First-principles data

r²SCAN+D3(BJ) gives monoclinic PtTe4Ti (space group No. 10) a mean density of states in a window of roughly ±0.2 eV centred on E_F of 0.519 states/eV per atom.
PET-MAD-S 1.6 (machine-learned potential) gives tetragonal CuHfTi (space group No. 129) a B_0 of 113 GPa.
PET-OMat-S (machine-learned potential) predicts that rhombohedral B3In2N3P2 (space group No. 160) (remark: doubtful: it includes the strain energy of another functional's geometry) has a formation energy from the elements of 0.1 eV atom⁻¹.
rSCAN gives trigonal Ba3Ge2O6Sr (space group No. 164) (+1% biaxial strain parallel to (10-10)) a harmonic average of the effective mass of holes over crystal directions of 0.993 mₑ.
HSE06 gives monoclinic Ba2MnO8P2 (space group No. 12) (+1.6% biaxial strain parallel to (001)) (remark: doubtful) a harmonic average of the effective mass of holes over crystal directions of 1.716 mₑ.
r2SCAN predicts that Zn2PbAs3 (space group Cm) has a density ρ of 6.249 g/cm3, a mean nearest-neighbour (NN) spacing of 2.493 angstrom, a unit cell dimension a of 7.121 angstrom, a unit-cell parameter b of 12.44 angstrom, a unit-cell edge length c of 4.157 angstrom and a lattice angle β of the conventional cell of 125.7 degrees.
LDA gives monoclinic Ge2Se6Te (space group No. 12) (same cell size and shape as Sn2TeSe6) a mean density of states in a window of roughly ±0.2 eV centred on E_F of 0.162 states/eV per atom.
r2SCAN predicts that monoclinic AlGaN4Y2 (space group No. 12) has a Debye temperature Θ_D from the average sound velocity of 525.7 K.
MEAM (force field) predicts that tetragonal Co4Mn3 (space group No. 139) has a volume of 11 A^3/atom.
PBEsol predicts that cubic Al4NbZr (space group No. 216) has a calculated bandgap of 0.0 eV.
HLE17 gives cubic CoIrMgSn (space group No. 216) a calculated bandgap of 0.0 eV.
TASK predicts that triclinic C4H5BrN2O (space group No. 2) has a harmonic average of the effective mass of holes over crystal directions of 3.277 mₑ.